Computed values

We ran GGA-PBE on RhCo4Ni (Cm) (+1% biaxial strain in the (001) plane) and found that its calculated energy gap is 0.0 eV.
We ran PBE0 on As4 Ga5 In1 P2 (Pm) and found that its calculated energy gap is 2.1 eV.
We ran GGA-PBE on C1 Si1 (P6₃/mmc) and found that its calculated energy gap is 0.0 eV. Experiment gives C1 Si1 (6H, P63mc) a band gap of 3.05 eV (298 K).
We ran r2SCAN meta-GGA on Co1 Ni9 Pt2 (P4/mmm) and found that its calculated energy gap is 0.0 eV.
When Mg2SnGeO6 (R3) (+2% uniaxial strain along [11-20], other dimensions held) is calculated with revPBE+D3, the calculated energy gap is 2.8 eV.
When C4 Si3 Sn1 (P-43m) (uniaxial strain ∥ [111]: -0.5%) is calculated with PBE0@PBE (remark: doubtful: the k-points may have missed a band edge, or a crossing of bands), the calculated energy gap is 3.1 eV.
When Al1 La2 O6 Sc1 (P4/mmm) (cell parameters taken from La₂GaAlO₆) is calculated with GGA-PBEsol, the calculated energy gap is 2.8 eV.
We ran GGA-PBE on Bi1 Ge1 Sb3 Te7 (P3m1) ((0001) biaxial strain, ε = +2%) (remark: doubtful: the gap is so narrow that the bands may be crossed or inverted) and found that its calculated energy gap is 0.1 eV.